{"compound": "Cs5HgCl4", "space_group": "P4/mmm", "method": "r2SCAN+rVV10", "shear modulus μ [GPa]": 10, "modulus of elasticity in tension [GPa]": 24}
{"compound": "Ti22Ta2O49", "space_group": "Pmm2", "method": "r2SCAN+U", "remark": "the crystal is unstable", "decomposition energy per O2 released [eV per molecule]": 2.51}
{"compound": "CaBe2N2", "space_group": "I4/mcm", "method": "r2SCAN", "density ρ [g/cc]": 2.68, "energy relative to competing phases [meV/atom]": 28, "atomization energy per atom [eV/atom]": 5.10}
{"compound": "Ag6Be3Sn2MoTe11Cl", "space_group": "Cm", "method": "HSE06", "calculated Eg [eV]": 0.2}